DFT results

Ta3Ni5P4 [Pm] by DFT-r2SCAN -> rms Fermi velocity 2.18 10⁵ m/s
SbTeI [P3m1] by r²SCAN+rVV10 with independent particles and HSE06's gap, at long wavelengths -> Δn(ω→0) in the IPA 0.327, independent-particle refractive index in the long-wavelength limit 3.72